When a free-standing (110) film of 8 cation layers cut from monoclinic (P21/c) Hf0.5Zr0.5O2 (Hf and Zr in alternate planes, with 1 HF taken up on each face per 38 Å² cell) is calculated with one-shot HSE06 on r2SCAN+rVV10 orbitals and geometries (remark: not checked against measurements; sensitive to the arrangement of H; the k-mesh can miss a band edge), the ionization potential (IP) at the face with the higher vacuum level is 8.42 eV, the ionisation potential referenced to the lower of the two faces' vacuum levels is 8.34 eV, the χ (face with higher E_vac) is 2.84 eV, the electron affinity χ at the face with the lower vacuum level is 2.75 eV and the theoretical VBM–CBM gap (counting any surface states) is 5.58 eV.

We ran one-shot HSE06 on r2SCAN+rVV10 orbitals and geometries on a slab model of the tetragonal ZrO2 (110) surface (P42/nmc, free-standing, 6 cation layers) (HCl adsorbed on both surfaces at 1 per 26 Å² each, indexed to lattice parameters 3.6, 3.6 and 5.2 Å) (remark: this method missed its lab check; it may have no barrier to the lower form; sensitive to the arrangement of H; only metastable; the k-mesh can miss a band edge) and found that its bulk-referenced ionization potential on the side with the higher vacuum level is 8.63 eV and its ionization energy from the bulk VBM at the surface with the lower vacuum level is 8.50 eV.

We ran one-shot HSE06 on r2SCAN+rVV10 orbitals and geometries on an M-phase (P21/c) HfO2 (111) film with 6 layers of metal ions and vacuum on both sides (La-doped in the top cation layer, 2 La on Hf sites and 1 oxygen vacancy per 49 Å², unpassivated) (remark: not checked against measurements; the k-mesh can miss a band edge) and found that its ionisation energy at the face closer to the dopants is 7.12 eV, its ionization energy (IE) on the side opposite the dopants is 7.75 eV, its E_EA at the dopant-side face is 1.54 eV, its electron affinity χ on the far side of the film is 2.17 eV and its theoretical VBM–CBM gap (counting any surface states) is 5.58 eV.